r²SCAN predicts that monoclinic protactinium molybdenum oxide PaMo₂O₈ in Cm, #8 has an electron DOS effective mass of 3.9 mₑ, an effective density of states in the conduction band at 300 K of 1.9e+20 per cm³, a ΔE to next CB (same spin) of 0.07 eV, a separation between E_c↑ and E_c↓ of 0.06 eV, a hole mass of 9.2 mₑ and a hole DOS mass m_dh of 10 mₑ.

r2SCAN+rVV10 gives orthorhombic ordered Sn₀.₂₅Ge₀.₇₅Te in Pmn2₁, #31 an electron DOS effective mass of 1.1 mₑ, an effective density of states in the conduction band at 300 K of 2.8e+19 per cm³, an energy offset of the second conduction band from the first of 0.00 eV, a hole mass of 0.23 mₑ, a hole DOS mass m_dh of 0.55 mₑ and an effective density of states in the valence band at 300 K of 1e+19 per cm³.

r²SCAN predicts that monoclinic Lu1 O7 Si2 Y1 in C2, #5 has an electron DOS effective mass of 0.52 mₑ, an effective density of states in the conduction band at 300 K of 9.5e+18 per cm³, an energy offset of the second conduction band from the first of 1.07 eV, a hole mass of 3.3 mₑ, a hole DOS mass m_dh of 4.0 mₑ and an effective density of states in the valence band at 300 K of 2e+20 per cm³.

r2SCAN+rVV10 gives rhombohedral At1 Br1 K2 in R-3m, #166 an electron DOS effective mass of 0.32 mₑ, an effective density of states in the conduction band at 300 K of 4.6e+18 per cm³, an energy offset of the second conduction band from the first of 1.78 eV, a hole mass of 2.3 mₑ, a hole DOS mass m_dh of 4.6 mₑ and an effective density of states in the valence band at 300 K of 2.5e+20 per cm³.

r2SCAN+U gives monoclinic calcium titanium oxide CaTi₄O₈ in C2/m, #12 an electron DOS effective mass of 2.0 mₑ, an effective density of states in the conduction band at 300 K of 7.1e+19 per cm³, a ΔE to next CB (same spin) of 0.00 eV, a separation between E_c↑ and E_c↓ of 0.05 eV, a hole mass of 2.8 mₑ and a hole DOS mass m_dh of 5.0 mₑ.

r²SCAN gives tetragonal La1 Li1 O1 Se1 in P4/nmm, #129 an electron DOS effective mass of 0.67 mₑ, an effective density of states in the conduction band at 300 K of 1.4e+19 per cm³, an energy offset of the second conduction band from the first of 0.15 eV, a hole mass of 0.88 mₑ, a hole DOS mass m_dh of 2.4 mₑ and an effective density of states in the valence band at 300 K of 9.3e+19 per cm³.

r2SCAN+U+rVV10 gives tetragonal francium nickel chloride Fr₂NiCl₅ in P4/mmm, #123 an electron DOS effective mass of 8.5 mₑ, an effective density of states in the conduction band at 300 K of 6.2e+20 per cm³, a ΔE to next CB (same spin) of 1.55 eV, a hole mass of 3.2 mₑ, a hole DOS mass m_dh of 7.2 mₑ and an effective density of states in the valence band at 300 K of 4.8e+20 per cm³.

r²SCAN gives KUNbO6 in Pnma an electron DOS effective mass of 25 mₑ, an effective density of states in the conduction band at 300 K of 3.1e+21 per cm³, an energy offset of the second conduction band from the first of 0.00 eV, a hole mass of 4.4 mₑ, a hole DOS mass m_dh of 4.9 mₑ and an effective density of states in the valence band at 300 K of 2.7e+20 per cm³.